DFT results

SrNi2In5 (Immm) was studied in DFT (r2SCAN), where its plasma frequency equals 4.35 eV, its rms Fermi velocity equals 7.30 ×10⁵ m/s, its resistivity times mean free path equals 20.1 ×10⁻¹⁶ Ω m², its lowest plasma frequency equals 3.85 eV, its highest plasma frequency equals 4.89 eV and its resistivity times mean free path along best axis equals 16.2 ×10⁻¹⁶ Ω m². Within DFT (r2SCAN), the La-Au-Al compound La₈Au₂Al (Imm2) is found to have a plasma frequency of 1.82 eV, a rms Fermi velocity of 2.07 ×10⁵ m/s, a resistivity times mean free path of 33.1 ×10⁻¹⁶ Ω m², a lowest plasma frequency of 1.74 eV, a highest plasma frequency of 1.90 eV and a resistivity times mean free path along best axis of 30.4 ×10⁻¹⁶ Ω m². BaCaCuTe3 (Cmcm) was studied in r2SCAN+rVV10, where its plasma frequency equals 1.92 eV, its rms Fermi velocity equals 2.87 ×10⁵ m/s, its resistivity times mean free path equals 39.8 ×10⁻¹⁶ Ω m², its lowest plasma frequency equals 1.19 eV, its highest plasma frequency equals 2.58 eV and its resistivity times mean free path along best axis equals 23.0 ×10⁻¹⁶ Ω m². Mg6Pt5Au (Cmmm) was studied in DFT (r2SCAN), where its plasma frequency equals 6.89 eV, its rms Fermi velocity equals 11.5 ×10⁵ m/s, its resistivity times mean free path equals 12.6 ×10⁻¹⁶ Ω m², its lowest plasma frequency equals 6.20 eV, its highest plasma frequency equals 7.98 eV and its resistivity times mean free path along best axis equals 9.49 ×10⁻¹⁶ Ω m². Within DFT (r2SCAN), the Y-Ag-Sn compound YAg₂Sn₂ (P4/nmm) is found to have a plasma frequency of 4.09 eV, a rms Fermi velocity of 7.17 ×10⁵ m/s, a resistivity times mean free path of 23.1 ×10⁻¹⁶ Ω m², a lowest plasma frequency of 1.65 eV, a highest plasma frequency of 4.87 eV and a resistivity times mean free path along best axis of 16.6 ×10⁻¹⁶ Ω m². the Sc-Ru-Al compound Sc₂RuAl (P4/mmm) was studied in DFT (r2SCAN), where its plasma frequency equals 4.35 eV, its rms Fermi velocity equals 5.68 ×10⁵ m/s, its resistivity times mean free path equals 15.1 ×10⁻¹⁶ Ω m², its lowest plasma frequency equals 4.15 eV, its highest plasma frequency equals 4.45 eV and its resistivity times mean free path along best axis equals 14.0 ×10⁻¹⁶ Ω m². Within DFT (r2SCAN), the Cu-Au-Al compound CuAu₇Al₂ (I4/mmm) is found to have a plasma frequency of 7.32 eV, a rms Fermi velocity of 11.0 ×10⁵ m/s, a resistivity times mean free path of 10.5 ×10⁻¹⁶ Ω m², a lowest plasma frequency of 7.30 eV, a highest plasma frequency of 7.37 eV and a resistivity times mean free path along best axis of 10.3 ×10⁻¹⁶ Ω m². Within DFT (r2SCAN), the Sc-Cu-In compound Sc₁₂Cu₆In (Im3̄) is found to have a plasma frequency of 1.70 eV, a rms Fermi velocity of 2.24 ×10⁵ m/s and a resistivity times mean free path of 43.6 ×10⁻¹⁶ Ω m². Pt2MnGa (P4/mmm) was studied in DFT (r2SCAN), where its plasma frequency equals 4.92 eV, its rms Fermi velocity equals 8.15 ×10⁵ m/s, its resistivity times mean free path equals 17.7 ×10⁻¹⁶ Ω m², its lowest plasma frequency equals 3.45 eV, its highest plasma frequency equals 6.98 eV and its resistivity times mean free path along best axis equals 9.32 ×10⁻¹⁶ Ω m². Within DFT (r2SCAN), the Sc-Pd-Ga compound Sc₄PdGa₃ (P4/mmm) is found to have a plasma frequency of 3.28 eV, a rms Fermi velocity of 4.51 ×10⁵ m/s, a resistivity times mean free path of 21.7 ×10⁻¹⁶ Ω m², a lowest plasma frequency of 2.32 eV, a highest plasma frequency of 3.67 eV and a resistivity times mean free path along best axis of 17.4 ×10⁻¹⁶ Ω m². Within DFT (r2SCAN), La₃Co₂Ge₇ (lanthanum cobalt germanide) (Cmmm) is found to have a plasma frequency of 3.23 eV, a rms Fermi velocity of 3.84 ×10⁵ m/s, a resistivity times mean free path of 20.3 ×10⁻¹⁶ Ω m², a lowest plasma frequency of 2.01 eV, a highest plasma frequency of 3.88 eV and a resistivity times mean free path along best axis of 14.4 ×10⁻¹⁶ Ω m². the Ba-Cu-Al compound Ba₂CuAl₇ (P4̄m2) was studied in DFT (r2SCAN), where its plasma frequency equals 3.50 eV, its rms Fermi velocity equals 5.48 ×10⁵ m/s, its resistivity times mean free path equals 23.4 ×10⁻¹⁶ Ω m², its lowest plasma frequency equals 2.63 eV, its highest plasma frequency equals 3.86 eV and its resistivity times mean free path along best axis equals 19.7 ×10⁻¹⁶ Ω m².